Calculated properties

PBEsol run on Nb2MnFeIr2Al2 (space group P-4m2, No. 115), biaxial ε_∥ = +0.75%, (001) plane finished: density of states within about 0.2 eV of the Fermi level = 0.280 states/eV per atom, spin polarisation near the Fermi level = 68.59 %, largest spin moment on one atom = 1.250 μB, energy relative to the unstrained cell = 1.497 meV/atom, mean in-plane stress, positive in tension = 2.435 GPa
HSE12s run on Zr-In compound Zr5In3 (space group Cmmm, No. 65) finished: density of states within about 0.2 eV of the Fermi level = 0.711 states/eV per atom
r2SCAN run on cubic perovskite BaNbO3 (space group Pm-3m, No. 221), P = 6 GPa finished: density of states within about 0.2 eV of the Fermi level = 0.241 states/eV per atom
PBEsol+SOC run on Mn-Cr compound Mn7Cr (space group I4/mmm, No. 139) (remark: doubtful) finished: density of states within about 0.2 eV of the Fermi level = 1.942 states/eV per atom, largest spin moment on one atom = 2.406 μB, largest orbital moment on one atom, in size = 0.019 μB
r2SCAN run on BaAg2MnS4 (space group I222), +2.25% shear strain between [001] and [100] finished: density of states within about 0.2 eV of the Fermi level = 0.352 states/eV per atom, spin polarisation near the Fermi level = 77.90 %, largest spin moment on one atom = 3.268 μB
HSE06 run on Pd2CuSn (space group P4/mmm) finished: density of states within about 0.2 eV of the Fermi level = 0.419 states/eV per atom
PBEsol run on In3AlN3P (space group P3m1, No. 156) finished: density of states within about 0.2 eV of the Fermi level = 0.111 states/eV per atom
rev-vdW-DF2 run on Zr3S4Te2 (space group P3m1, No. 156), P = 6 GPa finished: density of states within about 0.2 eV of the Fermi level = 0.292 states/eV per atom
PBEsol+SOC run on GaB2 (gallium boride) (space group P6/mmm, No. 191) finished: density of states within about 0.2 eV of the Fermi level = 0.156 states/eV per atom
r²SCAN+SOC run on Th-Pb compound ThPb (space group R-3m, No. 166) (remark: doubtful) finished: density of states within about 0.2 eV of the Fermi level = 0.713 states/eV per atom, mean Fermi velocity = 4.937 10⁵ m/s
HSE06 run on Pd-Ag-Sn compound Pd2AgSn (space group P4/mmm, No. 123), same cell size and shape as Pd2CuSn finished: density of states within about 0.2 eV of the Fermi level = 0.377 states/eV per atom, mean Fermi velocity = 7.265 10⁵ m/s, shear modulus (Hill average) = 58.29 GPa, Young's modulus (Hill average) = 160.0 GPa, elastic constant C11 = 260.1 GPa, elastic constant C12 = 172.7 GPa
r2SCAN run on Mo-Ru compound MoRu3 (space group Pmm2, No. 25), uniaxially strained by +2% along [010] finished: density of states within about 0.2 eV of the Fermi level = 0.900 states/eV per atom, mean Fermi velocity = 4.703 10⁵ m/s, energy relative to the unstrained cell = 8.649 meV/atom, uniaxial stress, positive in tension = 9.836 GPa
GAM run on Cr-Mn-Ni compound CrMnNi6 (space group P4/mmm, No. 123) finished: density of states within about 0.2 eV of the Fermi level = 1.268 states/eV per atom, spin polarisation near the Fermi level = 12.36 %, largest spin moment on one atom = 3.598 μB
LDA run on V-Ru-Co-Ga compound VRuCoGa (space group F-43m, No. 216) finished: density of states within about 0.2 eV of the Fermi level = 1.188 states/eV per atom, mean Fermi velocity = 1.656 10⁵ m/s, spin polarisation near the Fermi level = 44.81 %, largest spin moment on one atom = 0.414 μB
r2SCAN run on Cr2Ni2C (chromium nickel carbide) (space group R-3m, No. 166) finished: density of states within about 0.2 eV of the Fermi level = 1.317 states/eV per atom
PBEsol run on PbZnSe2 (lead zinc selenide) (space group R-3m, No. 166), P = 1.5 GPa finished: density of states within about 0.2 eV of the Fermi level = 0.067 states/eV per atom
LDA run on elemental bromine (space group I4/mmm, No. 139) finished: density of states within about 0.2 eV of the Fermi level = 0.393 states/eV per atom, mean Fermi velocity = 13.62 10⁵ m/s
SG4 run on YScTe (yttrium scandium telluride) (space group P4/nmm, No. 129) finished: density of states within about 0.2 eV of the Fermi level = 0.913 states/eV per atom, shear modulus (Hill average) = 37.61 GPa, Young's modulus (Hill average) = 96.73 GPa, elastic constant C11 = 103.1 GPa, elastic constant C12 = 70.13 GPa, elastic constant C13 = 50.76 GPa
MS-B86bl run on Co2AlSi2 (cobalt aluminum silicide) (space group P-3m1, No. 164) finished: density of states within about 0.2 eV of the Fermi level = 0.290 states/eV per atom
HSE06 run on La-Ni-Cu compound LaNiCu2 (space group R3m, No. 160) finished: density of states within about 0.2 eV of the Fermi level = 0.349 states/eV per atom, mean Fermi velocity = 4.903 10⁵ m/s
r2SCAN run on Y4InGaN2 (space group P-6m2) finished: density of states within about 0.2 eV of the Fermi level = 0.504 states/eV per atom, shear modulus (Hill average) = 56.00 GPa, Young's modulus (Hill average) = 139.9 GPa, elastic constant C11 = 165.1 GPa, elastic constant C12 = 54.00 GPa, elastic constant C13 = 58.63 GPa
r2SCAN run on TlCuF3 (thallium copper fluoride) (space group Pm-3m, No. 221) finished: density of states within about 0.2 eV of the Fermi level = 0.208 states/eV per atom, spin polarisation near the Fermi level = -100 %, shear modulus (Hill average) = 27.42 GPa, Young's modulus (Hill average) = 74.69 GPa, elastic constant C11 = 113.3 GPa, elastic constant C12 = 78.50 GPa
HSE06 run on Rh-Co-Hg-Al compound RhCoHgAl (space group F-43m, No. 216), same cell size and shape as RhCoZnAl finished: density of states within about 0.2 eV of the Fermi level = 0.270 states/eV per atom, largest spin moment on one atom = 0.009 μB
PBEsol+SOC run on Mg-Fe-Pd compound MgFePd6 (space group P4/mmm, No. 123), biaxial ε_∥ = -2%, (001) plane finished: density of states within about 0.2 eV of the Fermi level = 0.891 states/eV per atom, largest spin moment on one atom = 3.154 μB, largest orbital moment on one atom, in size = 0.058 μB